Calculated properties

Task: estimate the r2SCAN+U result for Zn2FeTaO6 (R3).
Answer: maximum on-site magnetic moment 3.99 μ_B, volume magnetization μ0M 0.00 T and energy of the lowest non-ferromagnetic order relative to the ferromagnetic state -9 meV per magnetic atom

Q: What does DFT-r2SCAN give for YMn2B2 (I4/mmm, #139)?
A: The maximum on-site magnetic moment is 2.95 μ_B, the volume magnetization μ0M is 0.00 T, the absolute DOS spin polarization at EF is 0.0 % and the energy of the lowest non-ferromagnetic order relative to the ferromagnetic state is -67.2 meV per magnetic atom.

Q: What does DFT-HSE06 give for MnTcO3 (R-3, #148)?
A: The maximum on-site magnetic moment is 4.09 μ_B and the volume magnetization μ0M is 0.41 T.

Task: estimate the DFT-PBE result for FeI2 (P-3m1).
Answer: maximum on-site magnetic moment 3.44 μ_B, volume magnetization μ0M 0.00 T, absolute DOS spin polarization at EF 0.0 % and energy of the lowest non-ferromagnetic order relative to the ferromagnetic state -2 meV per magnetic atom
When it is measured, the ordered moment is 3.7 μB (CdI2 type, for Fe).

Task: estimate the DFT-r2SCAN result for Ca4Cu5O10 (C2/m, #12) (remark: the magnetic order is undecided).
Answer: maximum on-site magnetic moment 0.61 μ_B, volume magnetization μ0M 0.05 T, absolute DOS spin polarization at EF 2 % and energy of the lowest non-ferromagnetic order relative to the ferromagnetic state -1 meV per magnetic atom

Q: What does DFT-PBE give for LiLaEuTe3 (Cmcm, #63)?
A: The maximum on-site magnetic moment is 6.88 μ_B, the volume magnetization μ0M is 0.42 T and the energy of the lowest non-ferromagnetic order relative to the ferromagnetic state is 0.0 meV per magnetic atom.

Q: What does r2SCAN+rVV10 give for Mn4Te3S (Cmcm, #63)?
A: The maximum on-site magnetic moment is 4.29 μ_B, the volume magnetization μ0M is 0.00 T and the energy of the lowest non-ferromagnetic order relative to the ferromagnetic state is -174 meV per magnetic atom.

Task: estimate the r2SCAN+U result for RbFeF3 (P4/mmm, #123).
Answer: maximum on-site magnetic moment 3.46 μ_B, volume magnetization μ0M 0.00 T and energy of the lowest non-ferromagnetic order relative to the ferromagnetic state -39 meV per magnetic atom
In the lab, RbFeF3 (perovskite, Pm-3m) shows an ordered moment of 4.3 μB (for Fe, neutron diffraction). In the lab, RbFeF3 (phase not stated) shows a saturation moment per atom of 0.103 μB (1.46 K, weak spontaneous moment).

Task: estimate the DFT-r2SCAN result for hexagonal Laves phase NbFe2.
Answer: maximum on-site magnetic moment 2.61 μ_B, volume magnetization μ0M 1.26 T, absolute DOS spin polarization at EF 44 % and energy of the lowest non-ferromagnetic order relative to the ferromagnetic state 25 meV per magnetic atom

Q: What does DFT-r2SCAN give for GdZnBr4Cl (P4/n, #85)?
A: The maximum on-site magnetic moment is 6.95 μ_B, the volume magnetization μ0M is 0.00 T and the energy of the lowest non-ferromagnetic order relative to the ferromagnetic state is -1 meV per magnetic atom.

Q: What does r2SCAN+U give for FeNbO4 (C2/m, #12)?
A: The maximum on-site magnetic moment is 3.93 μ_B, the volume magnetization μ0M is 0.00 T and the energy of the lowest non-ferromagnetic order relative to the ferromagnetic state is -86 meV per magnetic atom.

Task: estimate the DFT-r2SCAN result for NiMn3S6 (C2/m, #12).
Answer: maximum on-site magnetic moment 3.49 μ_B, volume magnetization μ0M 0.61 T, absolute DOS spin polarization at EF 100 % and energy of the lowest non-ferromagnetic order relative to the ferromagnetic state 47 meV per magnetic atom